Computed values

Compound; System; Functional; Remark; X-ray absorption onset E_onset at the O K edge (0.25 Mb criterion) [eV]; O K-edge XAS intensity-weighted average energy (IWAE, 528–548 eV) [eV]; O K-edge NEXAFS peak position (1st of 2) [eV]; hν at the 2nd of 2 O K-edge absorption maxima [eV]
low-density amorphous structure of InGaZnO₄ at 5.24 grams per cubic centimetre; O atom (neighbours In at 2.05 Å (which has 5 O), Zn at 2.06 Å (4 O), Zn at 2.06 Å (4 O), Zn at 2.09 Å (4 O)), defect-free, quenched sample 4, 1 eV broadening, energy scale calibrated to ZnO's measured peak; r²SCAN with a full core hole; "such values missed their lab check; a learned potential made the glass"; 531.10; 538.19; 534.5; 536.8